{"formula": "BaZrSi3O9 (barium zirconium trisilicate)", "sg": "P-6c2", "case": "neutral Ba vacancy (VBa), μ_Ba at the Ba-rich limit", "xc": "r²SCAN", "formation energy [eV]": 11.62}
{"formula": "monoclinic zirconium(IV) oxide", "case": "Ge at the Zr position next to Ta at the Zr position (GeZr–TaZr)", "xc": "r²SCAN", "Eb for Ge_{Zr}¹⁺ + Ta_{Zr}¹⁺ -> (Ge_{Zr}-Ta_{Zr})²⁺ (positive means attraction) [eV]": -0.09, "Eb for Ge_{Zr}⁰ + Ta_{Zr}¹⁺ -> (Ge_{Zr}-Ta_{Zr})¹⁺ (positive means attraction) [eV]": 0.20, "Eb for Ge_{Zr}²⁻ + Ta_{Zr}¹⁺ -> (Ge_{Zr}-Ta_{Zr})¹⁻ (positive means attraction) [eV]": 0.45}
{"formula": "Al2CaBa2As4", "sg": "C2/m", "case": "Cr at the Al position (CrAl)", "xc": "r2SCAN+rVV10 with HSE06 band edges", "free-to-bound emission linewidth at room temperature (hole capture in charge state -1) [eV]": 0.22}
{"formula": "InTe2", "sg": "C2/m", "xc": "r2SCAN+rVV10", "exfoliation energy (E_exf) [meV Å⁻²]": 19.0, "E_exfol/atom [meV per atom]": 52, "IE (monolayer) [eV]": 5.16}